r²SCAN+SOC predicts that a neutral Ir vacancy (12-fold site) in Y2HfIr3 [P4/mmm] (24-atom cell) has a DOS within ~0.4 eV of E_F of 0.524 states/eV per atom.
PBEsol predicts that a neutral tantalum antisite on the titanium site (Ta_Ti) (next to 8 Al and 4 Ti) in Ti4TaAl5 [P2/m] (30 atoms/cell) has a DOS within ~0.4 eV of E_F of 0.753 states/eV per atom.
r²SCAN gives a neutral strontium-site vacancy (V_Sr) in SrAuF4 [I4/mcm] (24 atoms/cell) a DOS within ~0.4 eV of E_F of 0.456 states/eV per atom.
LDA gives BaMg6Al2 [P4/mmm] a DOS within ~0.4 eV of E_F of 0.425 states/eV per atom, a Voigt–Reuss–Hill shear modulus of 25.98 GPa, a polycrystalline Young's modulus (Hill) of 64.35 GPa, a C11 of 77.76 GPa, a C12 of 16.15 GPa and a C13 of 32.24 GPa.
r²SCAN+rVV10 predicts that Si substituting for Al in ZrPt3Al2 [P63/mmc] (1 in 12) has a DOS within ~0.4 eV of E_F of 0.379 states/eV per atom.
r²SCAN+rVV10 predicts that a gold atom occupying a silver lattice site (Au_Ag) in MgAgSn [I4/mmm] (1 in every 10 substituted) has a DOS within ~0.4 eV of E_F of 0.334 states/eV per atom.
PBEsol predicts that Zr4RuRh [P4/mmm] has a DOS within ~0.4 eV of E_F of 0.863 states/eV per atom.
PBEsol gives a rhenium atom occupying a germanium lattice site (Re_Ge) in Hf3Ge2 [P4/mbm] (1 in every 12 substituted) a DOS within ~0.4 eV of E_F of 0.661 states/eV per atom.
PBEsol predicts that a copper atom occupying a titanium lattice site (Cu_Ti) in L21 TiCo2Al (Cu doping level: 25%) has a DOS within ~0.4 eV of E_F of 0.670 states/eV per atom, a total magnetic moment per cell of 0.000 μB and a max. atomic spin moment m_s of 0.000 μB.
r²SCAN gives a neutral niobium antisite on the iron site (Nb_Fe) in YNb2Fe2 [I4/mmm] (25 atoms/cell) a DOS within ~0.4 eV of E_F of 0.779 states/eV per atom.
MGGAC predicts that orthorhombic MnAl6 has a DOS within ~0.4 eV of E_F of 0.245 states/eV per atom.
rSCAN predicts that Sc substituting for Zr in hexagonal ZrP [P63/mmc] (25% Sc) has a DOS within ~0.4 eV of E_F of 0.341 states/eV per atom.
rev-vdW-DF2 gives a neutral germanium-site vacancy (V_Ge) (site 2 of 2) in magnesium germanide [P31m] (27 atoms/cell) a DOS within ~0.4 eV of E_F of 0.283 states/eV per atom.
rMS-RPBEl predicts that a tungsten atom occupying a tantalum lattice site (W_Ta) in Zr3Ta2C5 [C2/m] (1 in every 6 substituted) has a DOS within ~0.4 eV of E_F of 0.272 states/eV per atom.
PBEsol predicts that a neutral cobalt-site vacancy (V_Co) in Co2GaGe2 [P-3m1] (30 atoms/cell) has a DOS within ~0.4 eV of E_F of 0.394 states/eV per atom.
r²SCAN predicts that a hafnium atom occupying a zirconium lattice site (Hf_Zr) in Sc3ZrSn2 [P-4m2] (1 in every 4 substituted) has a DOS within ~0.4 eV of E_F of 0.735 states/eV per atom.